DFT results

PBE gives Al₃Ga₂As₃Sb₂ [Cm] (remark: without LO-TO splitting) a highest zone-center phonon of 340 cm⁻¹.
vdW-DF-C09 gives Pb₃SnSe₂Te₂ (100) [C2/m] (7.2 Å thick layer) an electron affinity of 3.8 eV.